Ca-Ta co-doped wurtzite AlN with 25% Ca and 12.5% Ta on the cation sites, stress-free, one quasi-random Al30Ca12Ta6N48 cell, single domain by DFT (PBEsol) (remark: the same calculation in r2SCAN+rVV10 missed its lab check) -> d33 31.4 pm/V, d31 -9.8 pm/V, d15 -4.7 pm/V, effective piezoelectric coefficient d33,f of a clamped film along c 17.53 pm/V
ε1-Cu3Ge in Pmmn, (011) top surface, current along [100], single crystal with fully diffuse surfaces, with the a axis shorter than b by r2SCAN + a Boltzmann size-effect model (remark: not checked against measurements; its bulk resistivity comes from a calculation that missed its lab check) -> resistivity of a 5 nm wide square wire at 295 K 20.5 μΩ·cm, resistivity of a 10 nm wide square wire at 295 K 13.3 μΩ·cm, resistivity of a 20 nm wide square wire at 295 K 9.57 μΩ·cm
Cu(110) slab, initially bare, with H surface coverage of 1.4 atoms per square nanometre, 0.72 nm² cell by r2SCAN+rVV10 (remark: from a provisional projection) -> initial mean ICOHP of intact Cu–Cu backbonds, surface Cu later bonded to 1 added H -0.89 eV, mean ICOHP of the intact Cu–Cu back bonds after modification, for surface Cu bonded to 1 added H -0.81 eV
elemental ruthenium in Fm-3m, slip by 1/6[11-2] on (111), under 2% compressive biaxial strain in the plane by PBEsol on r2SCAN geometries (remark: not checked against measurements) -> unstable stacking fault energy γ_usf with relaxation only normal to the slip plane 644 mJ/m², GSFE at full slip (normal relaxation only) -432 mJ/m²
a-InGaZnO (In:Ga:Zn = 3:1:1), O atom (bonded to 4 In; 3.74 Å from the defect) at interstitial H (charge +1; as a hydroxyl; nearest metals Zn at 2.4 Å, Zn at 2.4 Å, In at 2.6 Å, Zn at 2.8 Å and Zn at 2.9 Å) by HSE06 on r2SCAN geometries (remark: such values missed their lab check; a learned potential made the glass) -> ¹⁷O C_Q 3.22 MHz
(0001)-oriented wurtzite AlN between short-circuited oxygen-terminated RuO2(101) electrodes, 8 cation planes thick, rutile RuO2 strained to fit the film, single domain by LDA on r2SCAN+rVV10 geometries (remark: the same calculation in HSE06 missed its lab check; an electrode reconstructed; an interface reacted) -> n-type Schottky barrier with polarisation pointing away from the interface 3.62 eV, electron SBH at the interface on the head side of the polarization vector 2.39 eV, hole barrier height for polarization directed away from the interface 0.67 eV, hole barrier Φ_h at the interface with positive bound polarization charge 1.89 eV
TiSi2 in Fddd, F trapped at a vacancy of Ti, F next to 1 Si and 1 Ti, including the vacancy's formation, F taken from F2 gas, removed Ti referred to the pure element by RPBE on rescaled r2SCAN geometries (remark: not checked against measurements) -> solution energy E_sol excluding zero-point energy 2.36 eV, solution energy E_sol with r²SCAN ZPE 2.39 eV
gaseous SnMe3(SiCl3) by PBE0-D3(BJ) -> distance from the central Sn to the ligand C atom 2.143 Å, distance from the central Sn to the ligand Si atom 2.573 Å, IAO charge on the central Sn 0.93 e, net atomic charge of the central tin atom by Bader partitioning 1.38 e
pyrrole adsorbed on dried amorphous SiO2, with strained, exposed Si and 1.4 free OH per nm², coverage 0.69 per nm², intact by r2SCAN+rVV10 (remark: one small patch, and a learned potential made the glass; the surface is metastable, as it has a lower form) -> E_def(surface) 1.26 eV, deformation energy of the adsorbate 0.58 eV, interaction energy between the distorted adsorbate and distorted surface -2.73 eV, E_c^nl contribution to E_ads -0.31 eV
an isolated pair of neutral Al and Nb atoms, lowest electronic state found, head-on collision, by centre-of-mass energy by scalar-relativistic PBE0 (remark: not checked against measurements) -> minimum interatomic separation R_min in a collision at 1 eV 1.923 Å, minimum interatomic separation R_min in a collision at 3 eV 1.781 Å, minimum interatomic separation R_min in a collision at 10 eV 1.544 Å, minimum interatomic separation R_min in a collision at 30 eV 1.290 Å, minimum interatomic separation R_min in a collision at 100 eV 1.010 Å, minimum interatomic separation R_min in a collision at 300 eV 0.739 Å
bare Ir(111) surface, Cl atom (bonded to Si, and to Ir of the surface; one of 3 alike) of intact adsorbed SiCl4, coverage 0.98 per nm² by PBEsol ΔSCF on r2SCAN+rVV10 geometries (remark: not checked against measurements; at best metastable, as a reacted form is lower) -> Cl 2p3/2 core-electron binding energy shift (ΔCEBE) relative to Cl bound to Si in an isolated SiCl4 molecule once the adsorbate-free substrate's work function is added -2.65 eV
CuCl2(001) slab, reaction Cu(N2H4)2* + 2 Cl* → Cu vacancy + CuCl2(N2H4)2(g) at a top Cu atom (originally bonded to 4 Cl), 1.67 nm² cell by rev-vdW-DF2//r2SCAN+rVV10 (remark: not checked against measurements; a lower magnetic state may exist; a state may be metastable; its electronic state is in doubt) -> desorption energy (E_des) of the etch product 2.54 eV
LaCl3(10-10) slab, reaction La* + 3 Cl* + pyridine(g) → La vacancy + LaCl3(py)(g) (py = pyridine) at a top La atom (originally bonded to 8 Cl), 1.96 nm² cell by r2SCAN+rVV10 (remark: not checked against measurements) -> overall reaction energy per atom removed 3.56 eV
dissociation of Co(CH3CH(CH3)NC(CH2)NCH(CH3)CH3)* into Co* and CH3CH(CH3)NC(CH2)NCH(CH3)CH3* on Si-terminated CoSi2(111) by r2SCAN+rVV10//rev-vdW-DF2 (remark: the same calculation in rev-vdW-DF2 missed its lab check; the saddle has no imaginary mode on a rigid slab; DFT didn't follow the whole path; the saddle is mainly another motion than the bond's breaking) -> barrier height from the adsorbed reactant to the transition state 1.47 eV
a-InGaZnO (In:Ga:Zn = 5:1:6), O atom (bonded to 3 In and 1 Ga; 3.94 Å from the defect) at interstitial H (charge +1; as a hydroxyl; nearest metals Zn at 2.2 Å, Zn at 2.5 Å, In at 2.6 Å, In at 2.7 Å and Ga at 2.9 Å) by LAK on r2SCAN geometries (remark: such values missed their lab check; a learned potential made the glass) -> ¹⁷O C_Q 1.79 MHz
initially clean β-Si3N4(10-10) surface after adsorption of 4.5 HCl molecules per nm², 1.32 nm² cell by r2SCAN+rVV10 (remark: a rebuilt layer, which a real surface needn't reach) -> avg. Bader partial charge prior to modification, surface Si binding 1 added Cl 3.12 e, mean net atomic charge (Bader) after modification, surface Si with 1 added Cl neighbors 3.17 e, average initial length of the Si–N back bonds left unbroken by the modification, for surface Si atoms that bond to 1 added Cl 1.666 Å, mean bond distance from surface Si carrying 1 added Cl to its back-bonded N neighbours, intact bonds, after modification 1.723 Å
N on O's site in amorphous Ga-Zn oxide (Ga:Zn = 1:2), at an O site originally bonded to Ga at 1.82 Å, Zn at 1.92 Å, Zn at 1.99 Å, Fermi level at the conduction band minimum, against ½N2 and ½O2 by HSE06 (relaxed in HSE06) (remark: a learned potential made the glass; not checked against measurements, and a related check on crystals missed; one site in one model) -> energy of formation for charge state +1 6.32 eV, energy of formation for charge state 0 4.45 eV, energy of formation for charge state -1 3.61 eV
the gas-phase ion-pair formation e⁻ + RuO2(OH) → RuO2⁺ + OH⁻ + e⁻ by ωB97M-V//ωB97X-D3(BJ) (remark: not checked against measurements) -> thermodynamic threshold (T = 0 K) 11.38 eV
reaction Ta((CH3)3CN)(N(CH3)2)3(g) + 3 Al(CH3)3(g) → Al3Ta(s) + CH3C(CH2)CH3(g) + 3 CH3NCH2(g) + 5/4 C2H4(g) + HCN(g) + 3/2 H2(g) + 11/2 CH4(g) by rev-vdW-DF2 (remark: this method missed its lab check, putting depositions too far uphill) -> ΔE_rxn (electronic) 3.72 eV, reaction free energy at 200 °C with each gas at 1 bar -2.16 eV, reaction free energy at 300 °C with each gas at 1 bar -3.25 eV, reaction free energy at 400 °C with each gas at 1 bar -4.33 eV
amorphous InGaZnO4, O atom (of a hydroxyl; neighbours Ga at 1.90 Å (which has 4 O), In at 2.17 Å (5 O); H at 0.981 Å; 0.98 Å from the defect) at interstitial H (charge +1; as a hydroxyl; nearest metals Ga at 2.5 Å, Ga at 2.6 Å, In at 2.6 Å, Ga at 2.9 Å and Zn at 3.1 Å) by r2SCAN with a full core hole (remark: such values missed their lab check; a learned potential made the glass) -> ΔE_onset (O K-edge XAS, relative to the same atom without the defect) 2.80 eV, change in oxygen K-edge X-ray absorption centroid energy from that of the same atom without the defect 1.05 eV
adlayer of Cp on Si-terminated tetragonal WSi2(112), 1.24 nm² cell by rev-vdW-DF2 (remark: not checked against measurements) -> E_f per adsorbate at 0.8 nm⁻² (average, referenced to CH4(g) and H2(g)) 4.79 eV, E_f per adsorbate at 1.6 nm⁻² (average, referenced to CH4(g) and H2(g)) 4.91 eV, E_f per adsorbate at 2.4 nm⁻² (average, referenced to CH4(g) and H2(g)) 4.98 eV, E_f per adsorbate at 3.2 nm⁻² (average, referenced to CH4(g) and H2(g)) 5.03 eV, E_f per adsorbate at 4.0 nm⁻² (average, referenced to CH4(g) and H2(g)) 5.15 eV, E_f per adsorbate at 4.8 nm⁻² (average, referenced to CH4(g) and H2(g)) 5.40 eV
pristine Pt(111), HfCl4 adsorbed on a full inhibitor layer of butanethiol (bound by BuSH → C4H9S* + ½ H2; 5.4 per nm²), less one molecule per cell,, 1.67 nm² cell by transition-state theory on optB88-vdW//r2SCAN+rVV10 (remark: not checked against measurements; with estimated vibrations) -> log10 of the molecular desorption rate constant in s⁻¹ at 150 °C 11.3, log10 of the molecular desorption rate constant in s⁻¹ at 250 °C 12.3, log10 of the molecular desorption rate constant in s⁻¹ at 350 °C 13.0
aqueous conversion of [Cu(NH3)(H2O)2]⁺ (distorted T-shaped, singlet) to [Cu(NH3)(H2O)3]⁺ (tetrahedral, singlet), balanced by liquid water by r2SCAN-D4/SMD//B3LYP-D4 with no outer waters (remark: not checked against measurements) -> standard Gibbs energy change (ΔG°, 25 °C) 10.8 kJ mol⁻¹
gas-phase ion-pair formation e⁻ + nPrOH → C2H5⁻ + CH2OH⁺ + e⁻, parent molecule: 1-propanol by r2SCAN-D4//ωB97X-D3(BJ) (remark: not checked against measurements) -> thermodynamic threshold (T = 0 K) 11.41 eV